pristine Rh(111), surface Rh atom (bonded to 9 Rh, and to O of the adsorbate; level with the adsorbate-free surface's top heavy atom; one of 3 alike) beside the adsorbed product of the step Cu(acac)2 → Cu(acac)* + acac*, surface concentration Γ = 1.01 nm⁻² by PBEsol ΔSCF on r2SCAN+rVV10 geometries (remark: its lab check passed, but had no case like this; the product may have lower forms) → Rh 3d5/2 BE (vs. EF, one-point calibration to experiment) 307.04 eV, Rh 3d5/2 chemical shift referenced to the substrate's own Rh 3d5/2 line -0.18 eV